formula; space group; system; functional; remark; net magnetization [μ_B/atom]; lab value
manganese selenide; R-3m, no. 166; external pressure of 2 GPa; HSE06 hybrid DFT; -; 0.00; -
MnAlPb; P4/nmm, no. 129; -; DFT (PBEsol); -; 0.73; -
CsTiBr3; P63/mmc, no. 194; -; PW91; doubtful: the k-mesh, or the interpolation on it, may be too coarse; 0.28; -
NaCr2O4; I41/amd; on the lattice of NaMo2O4; DFT (PBEsol); -; 0.00; -
Heusler MnNi2Si; -; -; DFT-LDA; -; 0.88; -
LiFeZr2O6; Pmm2, no. 25; external pressure of 8 GPa; DFT (PBEsol); -; 0.50; -
MnAu; C2/m, no. 12; -; rSCAN; -; 0.00; -
Sc2CoRuO6; C2/m, no. 12; -; DFT (PBE); -; 0.30; -
MnCo4Ni3; P-4m2, no. 115; +0.8% (100) biaxial strain; DFT (PBEsol); -; 1.36; -
VPt2S6; C2/m; -; DFT-LDA; -; 0.12; -
L12 Fe3Ga; -; +3% strain along [001], no Poisson relaxation; DFT-LDA; -; 1.70; -
Co3CuIn2; P-6m2; at 12 GPa; DFT (PBEsol); -; 0.53; -
FeNi7Ge4O16; P-1, no. 2; -; r2SCAN meta-GGA; -; 0.07; -
Mn2RuCoGe2; P-6m2, no. 187; -; DFT-LDA; -; 0.86; -
Ti3CuAl2; P2/m, no. 10; +2% equibiaxial strain in (001), other strain components zero; DFT (PBE); -; 0.11; -
VNbO4; Cmmm, no. 65; +2% (010) biaxial strain; PBE+rVV10L; -; 0.31; -
PbFeO2; P4/mmm, no. 123; -; DFT (PBEsol); -; 0.96; -
Ti3NbSe8; Pm-3m, no. 221; external pressure of 4.5 GPa; RPBE; -; 0.09; -
NbMoO5; Amm2, no. 38; +1.2% (001) biaxial strain; DFT (PBEsol); -; 0.09; -
IrRhCo2; Cm, no. 8; uniaxially strained by -1% along [010]; optB88-vdW; -; 0.53; -
Ti2Cr2AlN3; P63mc, no. 186; -; DFT (PBE); -; 0.48; -
γ′-trinickel aluminide; Pm-3m, no. 221; -; r2SCAN meta-GGA; -; 0.22; saturation moment per atom = 0.0575 μB (L12)
VPtS2Se2; -; 2D form, in the unit cell of VSnS2Se2; DFT-LDA; -; 0.17; -
Fe3NiB4; Pmn21, no. 31; +2.25% (100) biaxial strain; DFT (PBEsol); -; 0.31; -